Simulation summary

Formula & Symmetry & Case & Theory & Shortest boron-copper distance [Å] \\
\hline
Cu & Fm-3m & Mo-B pair (Mo on Cu's site and interstitial B), 108-site supercell, 4.11 Å apart, sharing 1 host neighbour, B beside 6 Cu & r2SCAN meta-GGA & 1.92 \\